DFT results

crystal	system	method	remark	result
freestanding (100)-oriented monoclinic ZrO2 (P21/c) thin film with a thickness of 6 cation layers	adsorbate density 1 HF/28 Å² on each face	r2SCAN+rVV10	not checked against measurements; sensitive to the arrangement of H	magnitude of the vacuum-level step across the film 0.00 eV; change in ionization potential relative to the bare film (from the bulk VBM, averaged over both surfaces) 0.45 eV
freestanding (001)-oriented monoclinic Hf0.5Zr0.5O2 (P21/c) thin film with a thickness of 6 cation layers	alternating planes of hafnium and zirconium, uptake of 2 NH3 per 27 Å² cell on each face	HSE06 on r2SCAN+rVV10 geometries	not checked against measurements; sensitive to the arrangement of H	magnitude of the vacuum-level step across the film 0.18 eV; change in ionization potential relative to the bare film (from the bulk VBM, averaged over both surfaces) -3.12 eV
freestanding (010)-oriented monoclinic HfO2 (P21/c) thin film with a thickness of 6 cation layers	adsorbate density 2 H2O/26 Å² on each face	LDA on r2SCAN+rVV10 geometries	not checked against measurements; sensitive to the arrangement of H	magnitude of the vacuum-level step across the film 0.00 eV
free-standing rutile (P42/mnm) TiO2(101) slab with 6 cation layers	2×1 slab, coverage of 5 HF per 50 Å² on each face	r2SCAN+rVV10	not checked against measurements; some molecules are loosely bound and turn easily; sensitive to the arrangement of H	magnitude of the vacuum-level step across the film 0.00 eV; change in ionization potential relative to the bare film (from the bulk VBM, averaged over both surfaces) 0.72 eV